Q: What does DFT (PBE) give for the Cr-Pt-Au compound CrPtAu [P4mm]?
A: The site magnetic moment (max.) is 3.03 Bohr magnetons, the saturation magnetic polarisation J_s is 0.00 T, the magnitude of the spin polarization at the Fermi level is 0.0 % and the E(lowest non-FM order) − E(FM) is -425 meV per magnetic atom.